First-principles data

When a foreign Au atom on the (111) crystal face of Cu (space group No. 225) (surface: vicinal (332) (unreconstructed), step: B (close-packed, triangular microfacet), terrace width: 11.7 Å, line density: 1 Au/7.6 Å of step, site: substitutional Au_Cu (top layer, step foot)) is calculated with DFT-PBEsol, the z − z(unrelaxed step edge) is -1.93 Å, the lateral distance from the unrelaxed step edge (positive towards the lower terrace) is 0.85 Å and the shortest Au-Cu interatomic distance is 2.53 Å.